DFT results

## amorphous ternary oxide containing gallium and zinc in a mole ratio of 5 to 1, O atom (bonded to 3 Ga at 1.83 to 1.89 Å) (the higher in coupling of 2 such), defect-free quenched configuration #6
r2SCAN with semicore states results
remark: such values missed their lab check; a learned potential made the glass
¹⁷O QCC (C_Q): 6.15 MHz

## amorphous InGaZnO4 of low density (5.24 g/cm³), O atom (bonded to 1 In, 1 Ga and 1 Zn; 2.32 Å from the defect) at an O vacancy with one H 2.1 Å away (charge -1; as H on metal; the missing O was bonded to 2 Ga and 1 Zn; the metals nearest to the vacant site are Ga at 1.4 Å, Ga at 1.4 Å, Zn at 1.9 Å, Ga at 3.8 Å and In at 3.8 Å)
HSE06 on r2SCAN geometries results
remark: such values missed their lab check; a learned potential made the glass; metals trap two of the electrons, and in HSE06 such forms are almost never as stable as charge +1
¹⁷O QCC (C_Q): -7.40 MHz

## amorphous ternary oxide containing indium and zinc in a mole ratio of 2 to 1, O atom (bonded to 3 In at 2.05 to 2.17 Å), defect-free quenched configuration #4
LAK on r2SCAN geometries results
remark: such values missed their lab check; a learned potential made the glass
¹⁷O QCC (C_Q): 4.77 MHz

## In-Ga-Zn oxide (amorphous, 1:3:2 metal atomic ratio), O atom (bonded to 1 Ga and 2 Zn; 3.50 Å from the defect) at an O vacancy holding one H (charge -1; as H on metal; the missing O was bonded to 2 Ga and 1 Zn; nearest metals Ga at 1.5 Å, Ga at 1.6 Å, Zn at 2.0 Å, Ga at 3.5 Å and Zn at 3.5 Å)
LAK on r2SCAN geometries results
remark: such values missed their lab check; a learned potential made the glass; metals trap two of the electrons, and in HSE06 such forms are almost never as stable as charge +1
¹⁷O QCC (C_Q): 4.23 MHz

## In-Ga-Zn oxide (amorphous, 4:1:1 metal atomic ratio), O atom (bonded to 3 In and 1 Zn at 2.02 to 2.28 Å), defect-free quenched configuration #6
LAK on r2SCAN geometries results
remark: such values missed their lab check; a learned potential made the glass
¹⁷O QCC (C_Q): 2.51 MHz

## amorphous In-Ga oxide (In:Ga = 1:5), O atom (bonded to 1 In and 3 Ga; 3.60 Å from the defect) at an O vacancy (charge +2; the missing O was bonded to 1 In and 2 Ga; nearest metals Ga at 2.2 Å, Ga at 2.4 Å, Ga at 2.8 Å, Ga at 2.8 Å and In at 2.9 Å)
HSE06 on r2SCAN geometries results
remark: such values missed their lab check; a learned potential made the glass
¹⁷O QCC (C_Q): -1.84 MHz

## amorphous ternary oxide containing indium and zinc in a mole ratio of 1 to 1, O atom (bonded to 1 In and 2 Zn; to 2 In and 2 Zn without the defect; 2.34 Å from the defect) at interstitial H (charge +1; as a hydroxyl; nearest metals In at 2.6 Å, In at 2.6 Å, In at 2.8 Å, Zn at 2.9 Å and Zn at 3.1 Å)
HSE06 on r2SCAN geometries results
remark: such values missed their lab check; a learned potential made the glass
¹⁷O QCC (C_Q): 4.00 MHz

## In-Ga-Zn oxide (amorphous, 2:1:3 metal atomic ratio), O atom (bonded to 2 In and 2 Zn at 1.92 to 2.41 Å), defect-free quenched configuration #3
LAK on r2SCAN geometries results
remark: such values missed their lab check; a learned potential made the glass
¹⁷O QCC (C_Q): -3.96 MHz

## amorphous In-Ga oxide (In:Ga = 1:2), O atom (bonded to 2 In and 2 Ga at 1.85 to 2.26 Å), defect-free, quenched sample 8
r2SCAN with semicore states results
remark: such values missed their lab check; a learned potential made the glass
¹⁷O QCC (C_Q): 2.99 MHz

## amorphous ternary oxide containing indium and zinc in a mole ratio of 5 to 1, O atom (bonded to 4 In and 1 Zn; 3.44 Å from the defect) at an O vacancy holding one H (charge +1; as H on metal; the missing O was bonded to 2 In and 1 Zn; nearest metals Zn at 1.9 Å, In at 2.2 Å, In at 2.5 Å, Zn at 3.2 Å and In at 3.2 Å)
LAK on r2SCAN geometries results
remark: such values missed their lab check; a learned potential made the glass
¹⁷O QCC (C_Q): -2.30 MHz

## amorphous ternary oxide containing indium and zinc in a mole ratio of 1 to 2, O atom (bonded to 3 In; 3.75 Å from the defect) at interstitial H (charge -1; as a hydroxyl; nearest metals Zn at 2.4 Å, Zn at 2.5 Å, Zn at 2.5 Å, Zn at 2.5 Å and In at 3.1 Å)
LAK on r2SCAN geometries results
remark: such values missed their lab check; a learned potential made the glass; it may ionize in a larger cell; metals trap two of the electrons, and in HSE06 such forms are almost never as stable as charge +1; includes a lasting rearrangement of the glass
¹⁷O QCC (C_Q): 3.00 MHz

## amorphous Ga2O3, O atom (bonded to 3 Ga; 2.45 Å from the defect) (the higher in coupling of 2 such) at an O vacancy holding one H (charge -1; as H on metal; the missing O was bonded to 3 Ga; nearest metals Ga at 1.7 Å, Ga at 1.9 Å, Ga at 2.1 Å, Ga at 3.1 Å and Ga at 3.3 Å)
DFT (r2SCAN) results
remark: such values missed their lab check; a learned potential made the glass; metals trap two of the electrons; includes a lasting rearrangement of the glass
¹⁷O QCC (C_Q): 5.54 MHz
EFG tensor asymmetry: 0.43

## amorphous In2O3, O atom (bonded to 3 In; 2.75 Å from the defect) (the lower in coupling of 2 such) at interstitial H (charge -1; as H on metal; nearest metals In at 2.1 Å, In at 2.2 Å, In at 2.4 Å, In at 2.5 Å and In at 3.2 Å)
LAK on r2SCAN geometries results
remark: such values missed their lab check; a learned potential made the glass; usually not the lowest form at this charge; includes a lasting rearrangement of the glass
¹⁷O QCC (C_Q): 4.79 MHz

## amorphous In-Ga oxide (In:Ga = 1:1), O atom (bonded to 2 In and 2 Ga; 3.17 Å from the defect) at an O vacancy (charge 0; the missing O was bonded to 1 In and 2 Ga; nearest metals Ga at 1.4 Å, In at 1.9 Å, Ga at 2.2 Å, In at 3.6 Å and Ga at 3.7 Å)
HSE06 on r2SCAN geometries results
remark: such values missed their lab check; a learned potential made the glass
¹⁷O QCC (C_Q): -2.36 MHz

## In-Ga-Zn oxide (amorphous, 5:1:6 metal atomic ratio), O atom (bonded to 3 In and 1 Zn at 2.04 to 2.31 Å), defect-free quenched configuration #6
r2SCAN with semicore states results
remark: such values missed their lab check; a learned potential made the glass
¹⁷O QCC (C_Q): 2.83 MHz

## amorphous In-Ga oxide (In:Ga = 2:1), O atom (bonded to 2 In and 2 Ga; 2.65 Å from the defect) at interstitial H (charge -1; as H on metal; nearest metals In at 1.8 Å, Ga at 2.5 Å, Ga at 2.8 Å, Ga at 2.9 Å and Ga at 3.0 Å)
DFT (r2SCAN) results
remark: such values missed their lab check; a learned potential made the glass; usually not the lowest form at this charge; includes a lasting rearrangement of the glass
¹⁷O QCC (C_Q): -3.79 MHz
EFG tensor asymmetry: 0.23

## amorphous ternary oxide containing gallium and zinc in a mole ratio of 1 to 1, O atom (bonded to 2 Ga and 1 Zn; 3.81 Å from the defect) at interstitial H (charge -1; as a hydroxyl; nearest metals Zn at 2.4 Å, Zn at 2.5 Å, Ga at 2.6 Å, Ga at 2.7 Å and Zn at 2.7 Å)
HSE06 on r2SCAN geometries results
remark: such values missed their lab check; a learned potential made the glass; metals trap two of the electrons; includes a lasting rearrangement of the glass
¹⁷O QCC (C_Q): 5.56 MHz

## amorphous ternary oxide containing gallium and zinc in a mole ratio of 2 to 1, O atom (bonded to 2 Ga and 1 Zn; 2.87 Å from the defect) at interstitial H (charge -1; as H on metal; nearest metals Zn at 1.7 Å, Zn at 1.7 Å, Ga at 2.5 Å, Ga at 3.1 Å and Ga at 3.3 Å)
DFT (r2SCAN) results
remark: such values missed their lab check; a learned potential made the glass; usually not the lowest form at this charge; includes a lasting rearrangement of the glass
¹⁷O QCC (C_Q): 6.12 MHz
EFG tensor asymmetry: 0.41

## In-Ga-Zn oxide (amorphous, 3:1:2 metal atomic ratio), O atom (bonded to 3 In and 2 Zn; 4.00 Å from the defect) at an O vacancy holding one H (charge -1; as H on metal; the missing O was bonded to 1 In and 2 Zn; nearest metals Zn at 1.8 Å, In at 1.9 Å, Zn at 1.9 Å, In at 3.1 Å and Ga at 3.5 Å)
LAK on r2SCAN geometries results
remark: such values missed their lab check; a learned potential made the glass; it may ionize in a larger cell; metals trap two of the electrons, and in HSE06 such forms are almost never as stable as charge +1; the sign means little, as η is near 1
¹⁷O QCC (C_Q): 1.81 MHz

## In-Ga-Zn oxide (amorphous, 3:1:1 metal atomic ratio), O atom (bonded to 2 In and 2 Zn; 3.93 Å from the defect) at an O vacancy with one H 2.9 Å away (charge -1; as H on metal; the missing O was bonded to 2 In, 1 Ga and 1 Zn; the metals nearest to the vacant site are In at 1.4 Å, Ga at 1.7 Å, In at 2.5 Å, Zn at 2.5 Å and In at 3.6 Å)
DFT (r2SCAN) results
remark: such values missed their lab check; a learned potential made the glass; metals trap two of the electrons, and in HSE06 such forms are almost never as stable as charge +1
¹⁷O QCC (C_Q): -2.24 MHz
EFG tensor asymmetry: 0.82

## In-Ga-Zn oxide (amorphous, 1:4:1 metal atomic ratio), O atom (bonded to 1 In, 1 Ga and 1 Zn; 3.75 Å from the defect) at an O vacancy (charge 0; the missing O was bonded to 1 Ga and 2 Zn; nearest metals Zn at 1.5 Å, Ga at 1.7 Å, Zn at 1.9 Å, Ga at 3.2 Å and In at 3.6 Å)
DFT (r2SCAN) results
remark: such values missed their lab check; a learned potential made the glass; includes a lasting rearrangement of the glass
¹⁷O QCC (C_Q): 5.27 MHz
EFG tensor asymmetry: 0.52

## In-Ga-Zn oxide (amorphous, 1:1:2 metal atomic ratio), O atom (bonded to 2 In and 2 Zn; to 2 In and 1 Zn without the defect; 3.08 Å from the defect) at an O vacancy (charge 0; the missing O was bonded to 1 In, 1 Ga and 2 Zn; nearest metals Ga at 1.6 Å, In at 1.6 Å, Zn at 2.7 Å, Zn at 2.9 Å and Ga at 3.1 Å)
LAK on r2SCAN geometries results
remark: such values missed their lab check; a learned potential made the glass
¹⁷O QCC (C_Q): -2.83 MHz

## amorphous ternary oxide containing indium and zinc in a mole ratio of 1 to 5, O atom (bonded to 2 In and 2 Zn; 3.84 Å from the defect) at an O vacancy with one H 4.0 Å away (charge -1; as H on metal; the missing O was bonded to 4 Zn; the metals nearest to the vacant site are In at 1.9 Å, Zn at 2.0 Å, Zn at 2.0 Å, Zn at 2.0 Å and In at 3.2 Å)
LAK on r2SCAN geometries results
remark: such values missed their lab check; a learned potential made the glass; it may ionize in a larger cell; metals trap two of the electrons, and in HSE06 such forms are almost never as stable as charge +1
¹⁷O QCC (C_Q): -2.64 MHz

## In-Ga-Zn oxide (amorphous, 2:1:2 metal atomic ratio), O atom (bonded to 1 In, 1 Ga and 2 Zn at 1.86 to 2.25 Å), defect-free quenched configuration #7
r2SCAN with semicore states results
remark: such values missed their lab check; a learned potential made the glass
¹⁷O QCC (C_Q): 1.66 MHz